DFT results

Crystal; Space group; Method; Result
Ge3Si2C; Cm, monoclinic; GGA-PBEsol; volume 17 Å³/atom
In4Ga3BAl2Sb10; C2, monoclinic; r²SCAN; "hole mass (harmonic mean over directions) 0.076 m_e; energy of mixing from In2Ga2AlSb5 and In2B2AlSb5 in the C2221 structure 2.484 meV/atom"